Within rev-vdW-DF2//r2SCAN+rVV10, the reaction Ga-O-H* + InMe3 → Ga-O-InMe2* + CH4 (next cycle's ligand exchange; following O-H* + GaMe3 → O-GaMe2* + CH4 and then O-GaMe2* + H2O → O-GaMe(OH)* + CH4 and then O-GaMe(OH)* + H2O → O-Ga(OH)2* + CH4; the grafted Ga is bonded to one O and one OH of the surface) on α-cristobalite SiO2(101) surface with 4.9 single silanol groups/nm² (1.63 nm² cell) (remark: r2SCAN+rVV10 missed its lab check on barriers; the reference surface relaxed to a lower form; the starting fragment isn't quite the equation's) is found to have an activation barrier (from the adsorbed state) of 0.36 eV, a transition-state energy (relative to the separated reactants) of -0.50 eV and a reverse barrier (from the adsorbed products) of 1.19 eV.

Within r2SCAN+rVV10, the etch step (*Si)GeH(OH)2 + H(g) → *Si• + GeH2(OH)2(g) (H• breaking the last Ge-Si back bond, from the Ge side) on Si(111), with one H on each top Si atom (1.15 nm² cell) (remark: this method missed its lab check on barriers; for an etchant aimed at that atom, though a free one may go elsewhere; no saddle was found; semilocal DFT tends to lower or remove radicals' barriers) is found to have an activation barrier (from the start of the path) of 0.00 eV and an overall barrier (largest rise from any state to a later one, desorption included) of 0.23 eV.

The reaction Cl* + H* → HCl(g) (recombinative desorption) at neighbouring atoms of two dimers in one row (Ge-Cl and Ge-H) on otherwise clean Ge(001)-2x1, the first atom's dimer partner being one P atom (2.56 nm² cell) was studied in RPBE//r2SCAN+rVV10 (remark: r2SCAN+rVV10 missed its lab check on barriers), where its activation barrier equals 1.65 eV, its reverse barrier (from the adsorbed products) equals 0.20 eV and its overall barrier (largest rise from any state to a later one, desorption included) equals 1.65 eV.

Within rev-vdW-DF2//r2SCAN+rVV10, the etch step (*N)SiF3 + HCl(g) → *NH + SiClF3(g) (HCl breaking the last Si-N back bond; once the site has reacted with 2 HF) on β-Si3N4(0001) with a mixed termination of 6.0 OH nm⁻² and 6.0 NH nm⁻² (1.50 nm² cell) (remark: r2SCAN+rVV10 missed its lab check on barriers; a higher saddle may lie on the way; a proton is already shared or passed in the adsorbed state; other bonds change too; the reference surface relaxed to a lower form; the surface is metastable, as it has a lower form) is found to have an activation barrier (from the adsorbed state) of 1.39 eV.